Calculated properties

Al3B5N5As3 (P3m1)
functional: r2SCAN+rVV10
mean atomic volume: 11.2 Å^3/atom

PtGa (R-3m)
functional: r2SCAN
electronic density of states near the Fermi level (within about 0.2 eV): 0.326 states/eV per atom
average electron speed at the Fermi level: 9.231 10⁵ m/s

orthorhombic Ga7N3As3Sb (Imm2), -1% uniaxial strain along [100]
functional: PET-MAD-S 1.6 (machine-learned potential)
mean atomic volume: 17.8 Å^3/atom

hexagonal NiRu7 intermetallic (P-6m2)
functional: r2SCAN
mean atomic volume: 13.2 Å^3/atom